First-principles data

With MEAM (force field), we obtain for the (110) surface of Co7Pt3 (space group C2/m) (14.0 Å film) a surface energy of 2.3 J/m2.
With DFT-LDA, we obtain for the (111) facet of CrV (space group Fd-3m) (6.6 Å thin film) (remark: doubtful: it includes the strain energy of another functional's geometry) a surface energy of 3.7 J/m2.
With DFT-LDA, we obtain for the (0001) surface of Ag2Al3 (space group R-3m) (10.8 Å film) (remark: doubtful: it includes the strain energy of another functional's geometry) a surface energy of 1.3 J/m2.
Calculations on the (11-20) facet of CdAgNaSe2 (space group P3m1) (4.3 Å thin film) with r2SCAN meta-GGA (remark: doubtful: it includes the strain energy of another functional's geometry) yield a surface energy of 0.4 J/m2.
With HSE06 hybrid DFT, we obtain for the (100) facet of Ti2Sc2Ge2N (space group I4/mmm) (4.0 Å thin film) (remark: doubtful: it includes the strain energy of another functional's geometry) a surface energy of 1.6 J/m2.
With SOGGA, we obtain for the (110) surface of TiTaMo2 (space group Cmcm) (10.3 Å film) (remark: doubtful: it includes the strain energy of another functional's geometry) a surface energy of 3.2 J/m2.
With PET-OMAD-S (machine-learned potential), we obtain for the (0001) surface of Ag3ZnIn3 (space group P63/mmc) (4.5 Å film) a surface energy of 0.8 J/m2.
With MEAM (force field), we obtain for the (100) surface of V5Pd7 (space group C2/m) (4.1 Å film) a surface energy of 2.3 J/m2.
Calculations on the (010) facet of ordered In0.75Ga0.25P0.25Sb0.75 (space group Cm) (6.6 Å thin film) with r2SCAN meta-GGA yield a surface energy of 0.5 J/m2.
With HSE06 hybrid DFT, we obtain for the (001) facet of Al6NbTi5 (space group Immm) (11.9 Å thin film) (remark: doubtful: it includes the strain energy of another functional's geometry) a surface energy of 1.8 J/m2.
Calculations on the (010) facet of Mo5V6Ti (space group Cmmm) (12.9 Å thin film) with r²SCAN+SOC yield a surface energy of 2.8 J/m2.
With Stillinger-Weber (force field), we obtain for the (010) surface of Cd3Hg2S5 (space group Imm2) (10.3 Å film) a surface energy of 0.7 J/m2.